{"compound": "Ca3BiClBr2", "space_group": "P4/mmm", "method": "DFT (PBEsol)", "m_h* (harmonic average over directions) [m0]": 0.285, "G_H [GPa]": 20.23, "Young's modulus (Voigt–Reuss–Hill average) [GPa]": 50.23, "C11 [GPa]": 78.81, "C12 [GPa]": 10.25}
{"compound": "C20H8S2", "space_group": "P2_1/c", "method": "r²SCAN+D3(BJ)", "remark": "doubtful", "m_h* (harmonic average over directions) [m0]": 2.789}
{"compound": "C8H12N4", "space_group": "P-1", "system": "+1.2% uniaxial strain parallel to [001]", "method": "rVV10", "remark": "doubtful", "m_h* (harmonic average over directions) [m0]": 7.515}
{"compound": "C10H6Se2", "space_group": "P-1", "system": "at 0.5 GPa", "method": "r²SCAN+D3(BJ)", "m_h* (harmonic average over directions) [m0]": 1.904}
{"compound": "YAuSnS3", "space_group": "Cmcm", "system": "under biaxial strain of +1.5% in the (001) plane", "method": "DFT (r2SCAN)", "m_h* (harmonic average over directions) [m0]": 0.383, "E_strain [meV per atom]": 2.690, "mean in-plane stress (negative in compression) [GPa]": 1.204}
{"compound": "VPO5", "space_group": "P4/nmm", "method": "rev-vdW-DF2", "m_h* (harmonic average over directions) [m0]": 1.901, "median of the energy distribution of optical transitions [eV]": 5.392}
{"compound": "C10H8BrNO2S", "space_group": "P-1", "method": "DFT (r2SCAN)", "remark": "doubtful", "m_h* (harmonic average over directions) [m0]": 2.973}
{"compound": "Sr4Sn3O10", "space_group": "I4/mmm", "system": "ε_biax = +2.4% in the (100) plane, all other strains zero", "method": "DFT (PBEsol)", "m_h* (harmonic average over directions) [m0]": 1.256, "mean in-plane stress (negative in compression) [GPa]": 7.204}
{"compound": "PbZrO3", "space_group": "Amm2", "method": "WC", "m_h* (harmonic average over directions) [m0]": 0.590}
{"compound": "Al5Ga3N8", "space_group": "C222", "system": "-1.5% uniaxial strain along [100]", "method": "DFT (PBEsol)", "remark": "doubtful", "m_h* (harmonic average over directions) [m0]": 0.551}
{"compound": "beta-TaNO", "space_group": "P2_1/c", "system": "at 10 GPa", "method": "DFT (PBEsol)", "m_h* (harmonic average over directions) [m0]": 1.258}
{"compound": "PbIn2SnO6", "space_group": "R-3", "system": "at 3 GPa", "method": "DFT (r2SCAN)", "remark": "doubtful", "m_h* (harmonic average over directions) [m0]": 1.339}
{"compound": "Kr", "space_group": "P6_3/mmc", "method": "DFT-LDA", "m_h* (harmonic average over directions) [m0]": 1.488}
{"compound": "Pb5Sn2Te7", "space_group": "Immm", "method": "DFT (PBEsol)", "remark": "doubtful", "m_h* (harmonic average over directions) [m0]": 0.069}
{"compound": "Sc2SnTe", "space_group": "I-42d", "method": "DFT (PBEsol)", "remark": "doubtful: the gap is so narrow that the bands may be inverted", "m_h* (harmonic average over directions) [m0]": 0.596}
{"compound": "C3H9ClSi", "space_group": "P2_1/m", "system": "at 4 GPa", "method": "r²SCAN+D3(BJ)-ATM", "m_h* (harmonic average over directions) [m0]": 1.435}